When the [MoO2(C3H2O4)(OH)(H2O)]⁻ anion in water (distorted octahedral, singlet, ligand bound by 2 carboxyl O; ligand, in any protonation state: malonate) is calculated with ωB97M-V/SMD//B3LYP-D4 with no outer waters, the energy of the highest occupied molecular orbital is -10.099 eV, the orbital energy of the possibly diffuse LUMO is -0.039 eV, the continuum solvation energy is -273.0 kJ/mol and the μ (center-of-mass origin) is 6.00 D.

When a lone rhodium adatom at a B step on Rh(111) whose edge has cobalt in every second site is calculated with r2SCAN+rVV10 (remark: the added element's arrangement is assumed), the energy at the lower step edge relative to the terrace is -0.889 eV.

When a free pair of neutral magnesium and rhenium atoms (lowest electronic state found, unrestricted calculation) is calculated with scalar-relativistic r2SCAN, the expectation value of the total spin-squared operator S² at r = 0.6 Å is 3.76, the expectation value of the total spin-squared operator S² at r = 0.7 Å is 3.76, the expectation value of the total spin-squared operator S² at r = 0.8 Å is 3.76, the expectation value of the total spin-squared operator S² at r = 0.9 Å is 3.76, the expectation value of the total spin-squared operator S² at r = 1 Å is 0.81 and the expectation value of the total spin-squared operator S² at r = 1.1 Å is 0.78.

We ran RPBE//rev-vdW-DF2 on SiH2Cl2* → SiHCl2* + H* on Si-terminated CoSi2(111) with 16.1 Si/nm² preadsorbed (slab cell with a surface area of 1.12 nm²) and found that its Ea,rev (from separately adsorbed products) is 1.41 eV and its TS energy vs. gas-phase reactant is 0.93 eV.

We ran r2SCAN-D4//PBE0-D3(BJ) on the gas-phase reaction Mo(NEtMe)5 → Mo(NHMe)(NEtMe)4 + C2H4 (remark: not checked against measurements) and found that its enthalpy of activation at 298 K (one step) is 243.7 kJ/mol.

We ran HSE06 hybrid DFT on YNiC2 (space group Amm2) (r2SCAN structure, axes a < b < c) (remark: the lattice has imaginary phonons at 295 K in one or more functionals) and found that its a-axis ρ₀λ figure of merit in the constant-mean-free-path approximation is 10.0 ×10⁻¹⁶ Ω m², its b-axis ρ₀λ figure of merit in the constant-mean-free-path approximation is 34.8 ×10⁻¹⁶ Ω m², its product of bulk resistivity and electron mean free path for current along c, with constant mean free path is 104 ×10⁻¹⁶ Ω m² and its ρ·λ (constant-MFP model, with ρ taken as 3/Tr σ) is 21.7 ×10⁻¹⁶ Ω m².

When anatase TiO2 with 1 Y for Ti and 1 P for Ti in 8 formula units (lowest arrangement found, stress-free, space group Cm) is calculated with r2SCAN+rVV10 (remark: not checked against measurements; the anatase cell is partly reconstructed), the mean bond distance around Ti is 1.922 Å, the minimum bond length around Ti is 1.850 Å, the effective coordination number (ECoN) of Ti is 5.4, the largest titanium shift from the ideal position is 0.79 Å, the mean bond distance around Y is 2.279 Å and the minimum bond length around Y is 2.210 Å.

We ran r2SCAN on HSE06 geometries on boron at an interstitial site in 4H-SiC (4H polytype, charge state +2, S = 1/2, approximately C_3v symmetry) and found that its total net spin on boron atoms is 0.44 electrons, its total net spin on carbon atoms is 0.31 electrons and its total net spin on silicon atoms is 0.25 electrons.

When Au1 La1 Sb2 (space group P4/nmm, no. 129) (r²SCAN geometry) is calculated with DFT (PBEsol) (remark: without dispersion, so weakly bound layers or chains may lie too far apart), the ballistic conductance per unit area across the (001) plane is 0.109 ×10¹⁵ S/m², the ballistic conductance per unit area across the (100) plane is 0.401 ×10¹⁵ S/m², the ballistic conductance per unit area across the (110) plane is 0.344 ×10¹⁵ S/m², the ballistic conductance per unit area across the (101) plane is 0.375 ×10¹⁵ S/m² and the ballistic conductance per unit area across the (111) plane is 0.332 ×10¹⁵ S/m².

We ran ωB97M-V without VV10//ωB97X-D3(BJ) on gaseous Fe(dmbd)(CO)2 (name: dicarbonyl(2,3-dimethylbutadiene)iron) (remark: not checked against measurements; a ground state's spin is unsure) and found that its mean static electronic polarizability volume α′ is 20.2 Å3.

We ran transition-state theory on r2SCAN+rVV10 on an isolated Cu adatom on Ru(0001) with 25% Pt in the top layer (remark: not checked against measurements; the program warned about an electronic state; the added element's arrangement is assumed) and found that its single-path hopping rate in the most favourable direction at 25 °C is 1.1e+09 s⁻¹, its single-path hopping rate in the most favourable direction at 100 °C is 5e+09 s⁻¹, its single-path hopping rate in the most favourable direction at 250 °C is 2.7e+10 s⁻¹ and its single-path hopping rate in the most favourable direction at 400 °C is 7e+10 s⁻¹.

When the gas-phase dissociation TiMeCl3 → TiCl3 + CH3 is calculated with ωB97M-V//ωB97X-D3(BJ) (remark: not checked against measurements), the BDE(0 K) is 2.11 eV.

We ran transition-state theory on r2SCAN+rVV10 on the reaction Mo(cht)(CO)3 → C10H7MoO3* + H* (by C-H scission; Mo(cht)(CO)3 = tricarbonyl(cycloheptatriene)molybdenum) on bare TiSi2(001) in the C54 phase (1.57 nm² supercell, gas pressure 10 Pa) (remark: this method missed its lab check on sticking probabilities; a lower path may exist; a lower, reacted state exists; includes a rearrangement of the surface; other bonds change too; the adsorbed molecule has a nearly broken bond; the slab has a lower form) and found that its Arrhenius activation energy of the reaction from the adsorbed state at 250 °C is 0.96 eV, its log10 of the frequency factor for reaction of the adsorbed molecule in s⁻¹ at 250 °C is 10.6 and its log10 of the rate constant from the adsorbed state in s⁻¹ at 250 °C is 1.3.

We ran r2SCAN meta-GGA on the 96 O atoms in amorphous In-Ga-Zn oxide (In:Ga:Zn = 3:1:2) (defect-free, quenched sample 1) (remark: not checked against measurements; a learned potential made the glass) and found that its mean initial-state 1s binding energy of the 3 O atoms bound to 1 In and 2 Zn minus that of all O atoms is -0.38 eV and its mean initial-state 1s binding energy of the 3 O atoms bound to 1 In and 3 Zn minus that of all O atoms is -0.32 eV.

We ran transition-state theory on r2SCAN+rVV10 on MoOF4 adsorbed on a full inhibitor layer of butanethiol (bound by BuSH → C4H9S* + ½ H2; 5.9 per nm²), less one molecule per cell, on Mo(110) (clean surface) (1.54 nm² supercell, gas pressure 10 Pa) (remark: not checked against measurements; it binds more strongly between the inhibitors; the adsorbed precursor is ionized, so this holds only at about one per cell; with estimated vibrations) and found that its log₁₀ of the equilibrium fractional surface coverage of the undissociated molecule at 400 °C, reactions excluded is -0.4.

When the band of the O-H stretch of weakly hydrogen-bonded OH bonded to Si (2 modes per cell) at the reacting site after the step O-H* + SiPh(OMe)3 → O-SiPh(OMe)2* + MeOH on α-cristobalite SiO2(101) surface with 4.9 single silanol groups per nm² (1.6 nm² per periodic cell) is calculated with r2SCAN+rVV10 (remark: not checked against measurements; the product may have lower forms), the absolute IR intensity A per cell (E-field perpendicular to the surface) is 8.9 km/mol.

We ran ωB97M-V/SMD//B3LYP-D4 on the aqueous cleavage of the Si-Br bond of SiH2(SiH3)-Br (a cluster model of silicon after a halogen's etch) by HF2⁻ (3 further explicit waters, etchant at 1 mol/L, associative path) (remark: this method missed its lab check) and found that its ΔEel(separated reactants → reactant complex) is -19.3 kJ/mol, its electronic energy change on forming the intermediate adduct from the isolated reactants is -87.9 kJ/mol, its electronic energy of the second transition state relative to the separated reactants (Si-O forms and Si-Br breaks) is -67.5 kJ/mol and its ΔE_elec of the product complex vs. separated reactants is -98.9 kJ/mol.

When a Cl atom (bonded to Al) of intact adsorbed AlCl3 on hydroxylated monoclinic HfO2(-111), with 2.3 terminal OH and 2.3 bridging OH per nm² (coverage 0.76 per nm²) is calculated with PBEsol ΔSCF on r2SCAN+rVV10 geometries (remark: not checked against measurements), the Cl 2p3/2 CLS vs. Al-bonded Cl in gas-phase AlCl3 is -3.45 eV.

When an O atom (neighbours Ga at 1.90 Å (which has 5 O), Ga at 2.00 Å (5 O), In at 2.16 Å (4 O); 3.54 Å from the defect) at an O vacancy holding one H (charge 0; as H on metal; the missing O was bonded to 2 In and 1 Ga; nearest metals In at 2.0 Å, Zn at 2.2 Å, Zn at 2.6 Å, Zn at 2.7 Å and Ga at 2.9 Å) in amorphous InGaZnO4 (cooled at 270 K/ps) is calculated with LAK on r2SCAN geometries (remark: not checked against measurements; a learned potential made the glass; it may ionize in a larger cell), the isotropic hyperfine interaction constant of the ¹⁷O nucleus is -68.4 MHz, the smallest-magnitude principal component of the oxygen-17 hyperfine interaction is -57.9 MHz, the ¹⁷O hyperfine tensor eigenvalue of second-largest magnitude is -58.0 MHz and the ¹⁷O hyperfine coupling Azz (largest-magnitude principal value) is -89.3 MHz.

When a free-standing ZrO2 slab (parent phase: tetragonal P42/nmc, orientation: (101), cation layers: 5) (indexing cell 3.6 Å × 3.6 Å × 5.2 Å, H2O uptake of 3 per 45 Å² per side) is calculated with r2SCAN+rVV10 (remark: not checked against measurements; sensitive to the arrangement of H; the k-mesh can miss a band edge), the VBM depth below the mean vacuum level of the two faces is 6.51 eV, the electron affinity averaged over both surfaces is 1.76 eV and the calculated energy gap (counting any surface states) is 4.8 eV.

We ran DFT-LDA on monoclinic (P21/c) ZrO2:Si, 6.25% cation substitution, dopants in successive adjacent cation planes perpendicular to the polar phase's c direction (variable-cell relaxation to zero stress, Zr30Si2O64 supercell) (remark: not checked against measurements) and found that its average high-frequency dielectric constant ε∞ is 5.14.

We ran PBEsol on HSE06 geometries on molybdenum at a substitutional site in Si-I (q = -1, S = 1/2, near-D2d symmetry) and found that its total net spin on molybdenum atoms is 0.84 electrons and its total net spin on silicon atoms is 0.16 electrons.

When the gas-phase dissociation Zr(iPr)Cl3⁻ → ZrCl3 + iPr⁻ is calculated with ωB97M-V//ωB97X-D3(BJ) (remark: not checked against measurements), the dissociation energy (T = 0 K) is 4.18 eV.

We ran HSE06 hybrid DFT on a Ge vacancy near the interface of SiO2 on relaxed Si0.75Ge0.25(001) (7.9 Å into the Si0.75Ge0.25 from interface 1, at a site bonded to 1 Ge + 3 Si) (remark: one site in one model; this method missed its lab check) and found that its (+1/0) charge transition level above the VBM of Si0.75Ge0.25 is 0.07 eV, its Ec − E(+1/0), Si0.75Ge0.25 is 0.94 eV, its (+1/0) charge transition level above the VBM of amorphous SiO2 is 4.24 eV, its thermodynamic transition level (+1/0), energy below the conduction band minimum of amorphous SiO2 is 3.23 eV, its (0/-1) charge transition level above the VBM of Si0.75Ge0.25 is 0.39 eV and its Ec − E(0/-1), Si0.75Ge0.25 is 0.62 eV.

When the Σ41 (540)[001] symmetric tilt grain boundary in fcc Ag is calculated with r2SCAN meta-GGA (remark: not checked against measurements; a lower structure may exist; may depend on the cell's size), the W_sep (to plain, relaxed crystal faces) is 1.84 J/m^2.

We ran r2SCAN meta-GGA on an O atom (bonded to 4 Zn; 3.17 Å from the defect) at interstitial H (charge -1; as H on metal; nearest metals Zn at 1.6 Å, Zn at 2.7 Å, Zn at 2.8 Å, Zn at 3.0 Å and Zn at 3.2 Å) in amorphous GaZnO_x (Ga/Zn = 1/5) (remark: not checked against measurements; a learned potential made the glass; usually not the lowest form at this charge; includes a lasting rearrangement of the glass; without the cell's charged background, about 0.2 eV higher per unit of positive charge; with the core hole its sign may differ) and found that its O 1s XPS binding energy shift (initial-state approximation) referenced to the mean of all O sites in the defect-free film is -0.35 eV and its O 1s binding energy shift in the initial-state approximation, relative to the same atom without the defect is -0.33 eV.

When the reaction MoO2Cl2(g) + 5/2 Si2H6(g) → MoSi2(s) + SiCl2(g) + 2 SiO(g) + 15/2 H2(g) is calculated with ωB97M-V with measured sublimation enthalpies and rev-vdW-DF2's formation energy of the solid (remark: this method missed its lab check), the reaction enthalpy at 298 K is -0.99 eV.

We ran HSE06 hybrid DFT on (Sc, V) co-doped monoclinic ZrO2 (P21/c) with 6.25% Sc and 6.25% V on the cation sites (fully relaxed, single Zr28Sc2V2O64 SQS) (remark: not checked against measurements) and found that its calculated energy gap (counting any defect levels) is 3.6 eV.

When the etch step (*Ge)(*Si)SiCl2 + HCl(g) → (*Si)SiCl3 + *GeH (HCl breaking the Si-Ge back bond; once the site has reacted with 1 HCl) on Cl-terminated Si0.5Ge0.5(100)-(2×1) surface with one Cl per dimer atom (1.22 nm² slab cell) is calculated with HSE06-D3(BJ)//r2SCAN+rVV10 (remark: r2SCAN+rVV10 missed its lab check on barriers; includes the strain of a crowded layer; one random arrangement of the alloy), the intrinsic barrier from the adsorbed state is 1.79 eV, the relative energy of the transition state, with the separated reactants as zero is 1.60 eV and the overall barrier (largest rise from any state to a later one) is 1.79 eV.

When a defect pair of aluminum at the zinc position and lithium at the zinc position in wurtzite ZnO (charge 0, atom: Li with 4 O at 1.94 to 2.10 Å, part of the defect) is calculated with HSE06 ΔSCF on r2SCAN geometries (remark: such values missed their lab check, which had only other elements), the Li 1s BE shift referenced to the lithium-on-zinc defect with charge -1 is 0.61 eV.

We ran r2SCAN meta-GGA on F on O's site in a stack of amorphous SiO2 between Pt(111) electrodes (2.2 Å from the electrode's outer plane at interface 1, at a site bonded to 2 Pt + 1 Si, 9.9×10¹³ per cm²) (remark: one site in one model; includes a wider rearrangement of the stack; only its sign was checked against measurements) and found that its Δφbn (positive if EWF rises) is -0.17 eV.

We ran rev-vdW-DF2 on W-substitutional Cu in freestanding ML 2H-WS2 and found that its lowest-energy charge state for a mid-gap Fermi level is 0.00 e.